Calculated properties

orthorhombic Mg2ZnS2Se (space group Cmc2_1) | r2SCAN+D4 | calculated band gap: 3.38 eV
trigonal CaMg2As2O8 (space group P-3) | DFT (r2SCAN) | formation energy: -2.29 eV/atom
B19 NbPt, +1.6% strain applied along the [001] axis | SevenNet-0 (machine-learned potential) | volume: 16.7 Å³/atom
orthorhombic LiCaN (lithium calcium nitride) (space group Pnma) | DFT (PBEsol) | volume: 14.0 Å³/atom